We ran r²SCAN on the (0001) facet of 6H-Ba3CaRu2O9 (outermost layer half a layer of Ca, subsurface 3 O) and found that its height of occupied surface states above the valence-band maximum (VBM) is 0.43 eV and its azimuthally averaged tensile surface stress is 0.4 N/m.

We ran r²SCAN on the (100) facet of triclinic copper tungstate (outermost layer half a layer of Cu, subsurface 2 O, 2 O, W, W, 2 O, 2 O and 2 Cu) and found that its height of occupied surface states above the valence-band maximum (VBM) is 0.24 eV and its azimuthally averaged tensile surface stress is -1.7 N/m.

When the (10-10) facet of Li2NbF6 (space group P-31m) (outermost layer LiF2, subsurface NbF2) is calculated with r²SCAN, the height of occupied surface states above the valence-band maximum (VBM) is 0.13 eV and the azimuthally averaged tensile surface stress is -0.4 N/m.

When the (001) facet of AgMg2InSe4 (space group I-42m) (outermost layer half a layer of Mg, subsurface 2 Se) is calculated with r²SCAN+rVV10, the height of occupied surface states above the valence-band maximum (VBM) is 0.43 eV and the azimuthally averaged tensile surface stress is -0.7 N/m.

When the (001) surface of UH12C8O6 (space group P-1) (ending in half a plane of U over O) is calculated with r²SCAN+rVV10, the height of occupied surface states above the valence-band maximum (VBM) is 0.39 eV, the unoccupied surface-state depth (E_c − E_ss) is 0.50 eV and the azimuthally averaged tensile surface stress is -0.3 N/m.

We ran r²SCAN on the (010) surface of CaV2O6·4H2O (space group P-1) (ending in H over O (out of OH), H (out of OH), H and O) and found that its height of occupied surface states above the valence-band maximum (VBM) is 0.15 eV and its azimuthally averaged tensile surface stress is 0.7 N/m.

When the (10-10) facet of Al4Cr2O9 (space group P-3c1) (outermost layer O, subsurface Al2O2) is calculated with r²SCAN+U, the height of occupied surface states above the valence-band maximum (VBM) is 0.90 eV, the unoccupied surface-state depth (E_c − E_ss) is 0.62 eV and the azimuthally averaged tensile surface stress is -0.4 N/m.

We ran r²SCAN+U on the (100) facet of Ca3MnFe2O8 (space group P21) (outermost layer 2 O, subsurface O) and found that its height of occupied surface states above the valence-band maximum (VBM) is 0.42 eV, its unoccupied surface-state depth (E_c − E_ss) is 0.43 eV and its azimuthally averaged tensile surface stress is 0.8 N/m.

We ran r²SCAN on the (100) facet of defect chalcopyrite mercury thiogallate (outermost layer half a layer of S, subsurface half a layer of S and HgGa2) and found that its height of occupied surface states above the valence-band maximum (VBM) is 0.55 eV and its azimuthally averaged tensile surface stress is -0.2 N/m.

We ran r²SCAN on the (110) surface of orthorhombic BeSiN2 (space group Pna21) (ending in BeN over BeN and SiN) and found that its height of occupied surface states above the valence-band maximum (VBM) is 1.59 eV, its unoccupied surface-state depth (E_c − E_ss) is 2.34 eV and its azimuthally averaged tensile surface stress is -2.1 N/m.

When the (110) surface of cubic BaSnO3 (space group Pm-3m) (ending in half a plane of O over BaSnO) is calculated with r²SCAN, the height of occupied surface states above the valence-band maximum (VBM) is 0.43 eV and the azimuthally averaged tensile surface stress is 0.0 N/m.

When the (011) facet of LiSm2OsO6 (space group P21/c) (outermost layer half a layer of Li, subsurface O) is calculated with r²SCAN (remark: 4f levels left out), the height of occupied surface states above the valence-band maximum (VBM) is 0.12 eV and the azimuthally averaged tensile surface stress is -0.2 N/m.

When the (010) facet of BGSe (space group Pc) (outermost layer half a layer of Se, subsurface BaGaSe) is calculated with r²SCAN+rVV10, the height of occupied surface states above the valence-band maximum (VBM) is 0.32 eV, the unoccupied surface-state depth (E_c − E_ss) is 0.24 eV and the azimuthally averaged tensile surface stress is 0.4 N/m.

When the (100) facet of AgTeO2(NO3) (space group Pbcn) (outermost layer O, subsurface O and AgTeON) is calculated with r²SCAN, the height of occupied surface states above the valence-band maximum (VBM) is 0.19 eV and the azimuthally averaged tensile surface stress is 0.0 N/m.

We ran r²SCAN on the (010) facet of MgZnO2 (space group Pna21) (outermost layer MgZnO2, subsurface MgZnO2, pattern: 2 of 2 that end so) and found that its height of occupied surface states above the valence-band maximum (VBM) is 0.19 eV and its azimuthally averaged tensile surface stress is -0.4 N/m.

When the (211) facet of chromium nitride (space group Immm) (outermost layer N, subsurface Cr) is calculated with r²SCAN, the height of occupied surface states above the valence-band maximum (VBM) is 0.28 eV and the azimuthally averaged tensile surface stress is 1.8 N/m.